Computed values

Formula	Symmetry	Theory	Remark	Total magnetic moment per atom [μB/atom]
Y16Ru15SbO48	P-1	r2SCAN meta-GGA	the magnetic order is undecided	0.2